Calculated properties

When the indium monotelluride(101) surface (I4/mcm) (5.4 Å film) is calculated with GGA-PBEsol, the ionization potential is 4.64 eV. We ran PBE+D3 on GeSi3C3Sn (Cm) and found that its computed band gap is 0.00 eV. We ran PBE+D3 on a thin (110)-oriented layer of gallium arsenide (about 10 Å thick, with Sb for the outermost As) and found that its ionization potential is 4.48 eV. We ran GGA-PBE on TiTaNbC$_{3}$ (P3m1) and found that its density of states within about 0.4 eV of the Fermi level is 0.334 states/eV per atom. We ran r2SCAN+D4 on the wurtzite magnesium telluride(10-10) surface (15.8 Å film) and found that its surface energy is 0.42 J/m2. We ran GGA-PBE on the beta-tin nitride(0001) surface (P6$_{3}$/m) (5.2 Å film) and found that its mean distance to the nearest neighbour is 2.028 Å, its distance between the film's outermost nuclei is 4.707 Å and its shortest distance between two atoms is 1.963 Å. When a two-dimensional crystal of VCr$_{3}$O$_{4}$Br$_{4}$ is calculated with GGA-PBE, the largest spin moment on one atom is 2.470 μB. We ran r²SCAN on a neutral antimony vacancy defect (VSb) in K$_{2}$SbNbO$_{6}$ (Pmm2) (40-atom cell) (remark: doubtful) and found that its net spin moment of the cell is 5 μB.